Calculated properties

1. low-density a-InGaZnO4 (ρ = 5.53 g/cm³), O atom (neighbours Ga at 1.93 Å (which has 4 O), Zn at 2.01 Å (4 O), Zn at 2.08 Å (4 O), In at 2.18 Å (5 O); 2.56 Å from the defect) at an O vacancy holding two H (charge 0; as two H on metals; the missing O was bonded to 3 In and 1 Ga; nearest metals Ga at 1.9 Å, In at 2.3 Å, In at 2.4 Å, In at 2.8 Å and In at 3.6 Å): r2SCAN meta-GGA (remark: such values missed their lab check; a learned potential made the glass; includes a lasting rearrangement of the glass; the sign means little, as η is near 1) nuclear quadrupole coupling constant C_Q of ¹⁷O -2.35 MHz, asymmetry parameter of the nuclear quadrupole interaction 0.94